DFT results

- Al5PAs2Sb2 (space group Imm2, orthorhombic): SevenNet-l3i5 (machine-learned potential) shear modulus (VRH average) 26.69 GPa, Young's modulus E in the Hill approximation 69.82 GPa, isotropic Poisson ratio (VRH) 0.308, empirical Vickers hardness estimate 4.031 GPa, speed of sound (longitudinal, polycrystalline) 5.149 km/s, transverse sound velocity vt of the polycrystalline aggregate 2.713 km/s
- BaSrHfTiO6 (space group F-43m): MACE-MPA-0 (machine-learned potential) speed of sound (longitudinal, polycrystalline) 6.649 km/s, transverse sound velocity vt of the polycrystalline aggregate 3.818 km/s, ΘD (elastic) 529.1 K
- ZrSiO4 (zirconium silicate) (space group F-43m, cubic): PBEsol lowest zone-center optical phonon frequency (negative if imaginary) 46.50 cm⁻¹
- GeSiO4 (space group C2, monoclinic): LDA (remark: doubtful) hole effective mass mh* harmonically averaged over directions 3.319 m_0